Simulation summary

Calculations on germanium incorporated on the antimony sublattice (GeSb) in BiSbTe3 (No. 10) (ordered phase of the alloy) with DD-RSH-CAM (remark: this method missed its lab check) yield a max. stable charge state q of 0.00 e and a lowest stable charge state of -1 e.
Calculations on bromine incorporated on the selenium sublattice (BrSe) in ordered GeSe0.25S0.75 (No. 2) (ordered phase of the alloy) with hybrid DFT (HSE06) (remark: a further charge may be stable; this method missed its lab check) yield a max. stable charge state q of 1 e and a lowest stable charge state of -1 e.
Calculations on O on N's site beside O on N's site in free-standing monolayer h-BN with dielectric-dependent range-separated hybrid r²SCAN yield an upper limit of the stable charge-state range of 2 e and a most negative stable charge state of -1 e.
Calculations on cerium incorporated on the gallium sublattice (CeGa) in zinc-blende GaP (No. 216) with DD-RSH-CAM (remark: not checked against measurements) yield a max. stable charge state q of 1 e and a lowest stable charge state of 0.00 e.
Calculations on aluminum-site bismuth in Al2SbAs (P-4m2, tetragonal) (ordered phase of the alloy) with r²SCAN+rVV10 with HSE06 band edges (remark: a further charge may be stable; a charge may not be stable) yield a max. stable charge state q of 2 e.
Calculations on F on Te's site in zinc-blende CdTe (F-43m) with r²SCAN+rVV10 with HSE06 band edges (remark: this method missed its lab check) yield a max. stable charge state q of 1 e and a lowest stable charge state of -1 e.
Calculations on Sb on Zn's site in Zn4SeS3 (P-43m) (an ordered alloy) with hybrid DFT (HSE06) (remark: a charge may not be stable) yield a max. stable charge state q of 3 e.
With hybrid DFT (HSE06), we obtain for platinum incorporated on the yttrium sublattice (PtY) in YAl3N4 (No. 8) (ordered phase of the alloy) a max. stable charge state q of 2 e.
Calculations on gadolinium incorporated on the boron sublattice (GdB) in Al7BN8 (No. 8) (ordered phase of the alloy) with r²SCAN with HSE06 band edges (remark: a further charge may be stable) yield a max. stable charge state q of 1 e.
Calculations on lithium incorporated on the boron sublattice (LiB) in zinc-blende BP (No. 216) with hybrid DFT (HSE06) yield a max. stable charge state q of 1 e and a lowest stable charge state of -2 e.
Calculations on bismuth incorporated on the hafnium sublattice (BiHf) in ordered Hf0.5Zr0.5O2 (No. 4) (ordered phase of the alloy) with r²SCAN with HSE06 band edges (remark: a further charge may be stable; this method missed its lab check) yield a max. stable charge state q of 1 e and a lowest stable charge state of -1 e.
Calculations on hafnium incorporated on the zinc sublattice (HfZn) in ordered Mg0.125Zn0.875Se (No. 216) (chemically ordered alloy, 4b site, 4 Se neighbors, mean bond length 2.47 Å) with DD-RSH-CAM (remark: a lower state may be missing) yield a max. stable charge state q of 2 e and a lowest stable charge state of 0.00 e.
Calculations on Si on Al's site in luzonite Ga3AlAs4 (P-43m) (an ordered alloy) with r²SCAN with HSE06 band edges (remark: this method missed its lab check) yield a max. stable charge state q of 1 e and a lowest stable charge state of 0.00 e.
With hybrid DFT (HSE06), we obtain for a zinc interstitial (Zn(i)) in rhombohedral Bi2Te3 (remark: a further charge may be stable; a lower state may be missing; this method missed its lab check) a max. stable charge state q of 2 e and a lowest stable charge state of 0.00 e.
Calculations on tin incorporated on the magnesium sublattice (SnMg) in ordered Mg0.5Zn0.5Se (No. 115) (ordered phase of the alloy) with DD-RSH-CAM (remark: a further charge may be stable) yield a max. stable charge state q of 2 e and a lowest stable charge state of 0.00 e.
With r²SCAN with HSE06 band edges, we obtain for rhenium incorporated on the aluminum sublattice (ReAl) in ordered In0.25Al0.75P (No. 215) (ordered phase of the alloy) a max. stable charge state q of 2 e and a lowest stable charge state of -1 e.
Calculations on lanthanum incorporated on the zinc sublattice (LaZn) in ordered Mg0.5Zn0.5O (No. 26) (ordered phase of the alloy) with r²SCAN with HSE06 band edges (remark: a further charge may be stable; this method missed its lab check) yield a max. stable charge state q of 1 e and a lowest stable charge state of 0.00 e.
Calculations on Ag on Ga's site in GaAlSb2 (P-4m2) (an ordered alloy) with r²SCAN+rVV10 with HSE06 band edges yield a max. stable charge state q of 0.00 e and a lowest stable charge state of -2 e.